Calculated properties

Task: estimate the r2SCAN+rVV10 result for Cu4Sn (R-3m).
Answer: formation enthalpy 0.05 eV/atom

Q: What does r2SCAN give for the Be2MgN6Ti4 (01-18) surface (R3m)?
A: The surface energy σ is 1.67 J/m2.

Q: What does r2SCAN, for the best-conducting or the mean polarisation give for MgN8ScTi6 (Fm-3m) (remark: above a zero of ε1 at 2.04 eV that is too damped to count)?
A: The lowest plasmon energy for the electric field along the most conductive direction or averaged over directions is 12.10 eV.

Q: What does r2SCAN+rVV10 give for BiCaK (Pnma)?
A: The cell volume per atom is 37.2 A^3/atom.

Q: What does r2SCAN give for Cr2O5Si (I41/amd)?
A: The density is 4.08 g/cc, the formation energy ΔEcp relative to the most competing phases is 7 meV per atom and the E_coh per atom is 5.88 eV/atom.

Q: What does r2SCAN give for the BeS2Zn (130) surface (Pmc21)?
A: The surface energy σ is 0.53 J/m2.

Task: estimate the r2SCAN+rVV10 result for the PSe (10-6) surface (P21/c).
Answer: surface energy σ 0.14 J/m2

Task: estimate the r2SCAN+U result for IrO16V7 (Cmmm).
Answer: magnetization M 0.32 Bohr magnetons per atom

Q: What does r2SCAN give for O7Pt3Zn (P63)?
A: The incompressibility is 83 GPa.

Q: What does phonons at Γ and the response to a field (r2SCAN) give for BaNbSe4Ta (Pbcm) (temperature: 600, bands: hse06, carriers: holes, doping: 19)?
A: The static dielectric constant εs (AMSET input) is 14.8 and the effective POP energy is 15 meV.

Task: estimate the PBEsol result for MoBO3 (R-3c).
Answer: calculated minimum direct energy gap 0.81 eV and calculated E_gap with SO coupling 0.65 eV

Q: What does r2SCAN give for In4Nb (Im-3m)?
A: The cell volume per atom is 27.8 A^3/atom.

Task: estimate the phonons at Γ and the response to a field (r2SCAN) result for Te7Se2 (P2/c) (temperature: 300, bands: hse06, carriers: holes, doping: 19).
Answer: static dielectric constant εs (AMSET input) 13.7 and effective POP energy 10 meV

Q: What does PBEsol give for ordered ZnHf0.5Ti0.5N2 (Pc)?
A: The calculated minimum direct energy gap is 1.60 eV.

Task: estimate the a learned potential, on a structure that the potential relaxed and DFT didn't result for Ba3Ca3Cs (R3).
Answer: volume after relaxation with a machine-learning interatomic potential instead of DFT 55.61 A^3/atom, MLFF formation energy E_form of the MLFF-optimised structure without DFT re-optimisation 0.115 eV/atom and ΔE_MLIP vs. competing phases (MLIP-relaxed, not DFT-relaxed) 115 meV per atom

Q: What does r2SCAN give for RbSnBi (P63mc)?
A: The density is 5.55 g/cc, the formation energy ΔEcp relative to the most competing phases is -18 meV per atom and the E_coh per atom is 2.45 eV/atom.